DFT results

HSE06 ΔSCF on r²SCAN+rVV10 geometries predicts that a Ta atom (in C6H19N3OTa; bonded to 3 N and O, and to 2 O of the surface) of the adsorbed product of the step O-Ta(NMe2)4* + H2O → O-Ta(NMe2)3(OH)* + HNMe2 (earlier: Ta(NMe2)5 binds at O-H and loses NMe2 as HNMe2) on a-Ta2O5 functionalized with OH at 4.7 groups/nm² (surface concentration Γ = 0.79 nm⁻²) (remark: not checked against measurements; one small patch, and a learned potential made the glass; the surface is metastable, as it has a lower form; the product may have lower forms; less sure for a transition metal in a compound) has a Ta 4f7/2 BE shift referenced to Ta bonded to 5 N in the free pentakis(dimethylamino)tantalum molecule of 0.48 eV.